With RPBE//r²SCAN+rVV10, we obtain for the etch step CF4(g) → CF3 (on 1 Ir and 1 O) + F (on 1 Ir) (CF4 breaking its C-F bond) on IrO2(110) at zero adsorbate coverage (surface area of 1.20 nm² per cell) (remark: not checked against measurements; a structure isn't fully relaxed) an energy barrier from the adsorbed state of 1.37 eV, an apparent activation barrier relative to the separated reactants of 1.71 eV and an overall barrier height, max(Ej − Ei) for state j after state i of 1.71 eV.
With transition-state theory on rev-vdW-DF2//r²SCAN+rVV10 (no better than guessing on published processes), we obtain for the initial uptake of HfCl4 after the inhibitor acetylacetone (enol) (100 Pa; a full layer wherever it stays) on bare Cu(111) versus amorphous SiO2 with 4.1 OH per nm² (precursor at 10 Pa) (remark: this method missed its lab check on sticking probabilities; first steps on ideal surfaces, not a film's selectivity; one patch of a glass that a learned potential made; the limits are for a further step that takes 1 s or no time; the slab has a lower form; this approach missed its lab check on selectivity; uptake on Cu(111) may be too high) a lower bound on the base-10 logarithm of the uptake rate on Cu(111) relative to SiO2 at 150 °C of -8.7, a lower bound on the base-10 logarithm of the uptake rate on Cu(111) relative to SiO2 at 250 °C of -9.8, a lower bound on the base-10 logarithm of the uptake rate on Cu(111) relative to SiO2 at 350 °C of -10.1, an upper limit of log10 of the uptake rate on Cu(111) over that on SiO2 at 150 °C of 0.1, an upper limit of log10 of the uptake rate on Cu(111) over that on SiO2 at 250 °C of 0.4 and an upper limit of log10 of the uptake rate on Cu(111) over that on SiO2 at 350 °C of 0.9.
With GGA-PBEsol, we obtain for wurtzite AlN with Sr on 8.33% of the cation sites and Ge on 8.33% of the cation sites (stress-free, one quasi-random Al40Sr4Ge4N48 cell) (remark: the same calculation in r2SCAN+rVV10 missed its lab check) a piezoelectric coupling coefficient kt^2 of 5.7 %.
Calculations on a free-standing ZrO2 slab (parent phase: antipolar orthorhombic Pbca, orientation: (100), cation layers: 6) (HCl adsorbed on both surfaces at 2 per 27 Å² each, indexed to lattice parameters 10.1, 5.3 and 5.1 Å) with r²SCAN+rVV10 (remark: not checked against measurements) yield an interlayer relaxation between cation layers 1 and 2 relative to the bulk (numbered from the surface, averaged over both faces) of -0.6 %, an interlayer relaxation between cation layers 2 and 3 relative to the bulk (numbered from the surface, averaged over both faces) of -0.1 % and an interlayer relaxation between cation layers 3 and 4 relative to the bulk (numbered from the surface, averaged over both faces) of 0.0 %.
With r²SCAN-D4/SMD//B3LYP-D4, we obtain for the HF-assisted hydrolysis of the B–F bond of [B(OH)3-F]⁻ in aqueous solution (extra explicit H2O: 3, etchant: 1 mol/L, mechanism: dissociative) (remark: this method missed its lab check) a Gibbs energy change ΔG for forming the prereaction complex from the separated reactants at 25 °C of -3.2 kJ/mol, a Gibbs energy of the first transition state relative to the separated reactants (B-F breaks and H transfer, 25 °C) of 21.4 kJ/mol, a Gibbs energy of the first intermediate relative to the separated reactants (with the bond broken and nothing in its place, 25 °C) of -12.6 kJ/mol, a ΔG(TS2, 2 H transfers) vs. separated reactants at 25 °C of 5.6 kJ/mol, a ΔG(INT2) vs. separated reactants (bond broken, site left vacant, 25 °C) of -14.5 kJ/mol and a ΔG(isolated reactants → TS3) at 25 °C with the B-O bond forming in TS3 of 21.7 kJ/mol.
With ωB97M-V/C-PCM//B3LYP-D4, we obtain for the aqueous cleavage of the Ge-H bond of Ge(SiH3)2(OH)-H (a cluster model of SiGe) by F⁻ (3 further explicit waters, etchant at 1 mol/L, associative path) (remark: this method missed its lab check) a Gibbs energy change ΔG for forming the prereaction complex from the separated reactants at 25 °C of 25.7 kJ/mol, a Gibbs free energy of the intermediate (adduct) relative to the separated reactants at 25 °C of 34.8 kJ/mol, a Gibbs energy ΔG of the second TS (germanium–hydrogen bond cleavage and 2 hydrogen transfers) relative to the separate reactants at 25 °C of 134.5 kJ/mol and a ΔGPC relative to isolated reactants (T = 25 °C) of 21.2 kJ/mol.
With r²SCAN+rVV10//rev-vdW-DF2, we obtain for CH3NH* -> CH2NH* + H* on γ-TiAl(110) with Al termination (remark: the same calculation in rev-vdW-DF2 missed its lab check; the slab's lower magnetic state isn't used) a reaction barrier measured from the adsorbed reactant of 1.52 eV.
Calculations on wurtzite AlN co-doped with Zn (25% of cation sites) and V (12.5% of cation sites) (fully relaxed Al30Zn12V6N48 supercell, one special quasi-random structure) with HSE (remark: not checked against measurements) yield an a-axis lattice constant of 3.154 angstrom and a unit-cell dimension along the c axis of 5.051 angstrom.